Calculated properties

| Compound | Symmetry | System | Functional | Remark | Change in rigid work of separation per Fe atom relative to the pure crystal [eV] | Critical stress σc for rigid cleavage, estimated at the r²SCAN peak-stress opening [GPa] | Relative change in maximum cleavage stress with respect to the pristine crystal, estimated at the separation where the r²SCAN traction peaks [%] |
|---|---|---|---|---|---|---|---|
| titanium(III) nitride | Fm3̄m | decohesion at a (100) layer of iron atoms substituting for titanium, Fe at 2.79 atoms per nm² = 1 per 4 primitive cells of the plane, no net charge, fracture between atomic planes spaced 2.12 Å, Ti+N-terminated on both sides | PBEsol on rescaled r2SCAN geometries | not checked against measurements | -0.24 | 32.4 | -3.4 |